Compound; Space group; Method; Result
NV (charge state −1, side Ge) in zinc-blende SiC with 4.7% Si-29 and 2.4% C-13 under an applied strain of (−2, −2, 0)%; -; VASP (PBE) and PyCCE; "a_iso(¹³C) at C1 66.1 MHz; nuclear-spin memory qubits per defect center 0.607; FID time T2* 1.66 µs; transverse relaxation time T2 1.12 ms"
VNiPt7Cu; No. 6; DFT (r2SCAN); E_f -0.2 eV per atom